First-principles data

Calculations on [Cd(C₂O₄)(OH)(H₂O)₃]⁻ in aqueous solution (octahedral, singlet, ligand bound by 2 carboxyl O; ligand, in any protonation state: oxalate) with B3LYP-D4/C-PCM with 12 explicit outer waters yield a mean cadmium–carboxyl oxygen bond length of 2.338 angstrom, a mean bond length ⟨Cd–OH⟩ of 2.182 angstrom, an average Cd–OH₂ bond length of 2.419 angstrom, a H-bond count with outer waters (solute as donor) of 7 and a number of H-bonds accepted from outer-shell waters of 8.